First-principles data

Q: What does HSE06 hybrid DFT give for the point defect Au$_\text{i}$ in sapphire (alumina) (charge 0, spin 1/2, about C1 symmetry, nucleus: Al with 5 O at 1.77 to 2.10 Å, 2.41 Å from the atom with the most spin) (remark: this charge is never the stable one)?
A: The ²⁷Al nuclear quadrupole coupling constant (NQCC) is -6.81 MHz, the asymmetry of the EFG tensor is 0.71, the ∫(ρ↑ − ρ↓) dV over the atom's Voronoi cell is 0.044 electrons, the s contribution to the site's PAW-sphere spin magnetisation is 0.009 electrons, the atomic p spin population ρ$_p$ (PAW sphere) is 0.010 electrons and the atomic d spin population ρ$_d$ (PAW sphere) is 0.004 electrons.

Q: What does DD-PBE0 on HSE06 geometries give for a nearest-neighbor C$_\text{N}$–C$_\text{N}$ pair in wurtzite aluminum nitride (charge +1, spin 1/2, about Cs symmetry, nucleus: Al with 2 N at 1.82 Å and 2 C at 1.87 to 1.97 Å, 1.87 Å from the atom with the most spin) (remark: this charge is never the stable one)?
A: The ²⁷Al nuclear quadrupole coupling constant (NQCC) is 16.5 MHz and the ∫(ρ↑ − ρ↓) dV over the atom's Voronoi cell is -0.002 electrons.